{"formula": "low-density a-InGaZnO4 (ρ = 5.24 g/cm³)", "case": "H atom (of a hydroxyl; nearest O at 0.984 and 1.83 Å; its O has In at 2.14 Å (which has 5 O), In at 2.16 Å (5 O), Zn at 2.26 Å (5 O)) at interstitial H (charge +1; as a hydroxyl; nearest metals In at 2.6 Å, Zn at 2.6 Å, Ga at 2.7 Å, In at 2.8 Å and Zn at 2.8 Å)", "xc": "r2SCAN", "remark": "such values missed their lab check, which had only other elements; a learned potential made the glass", "electric quadrupole coupling constant C_Q of the ²H nucleus [MHz]": 0.239, "asymmetry parameter η of the electric field gradient tensor": 0.03}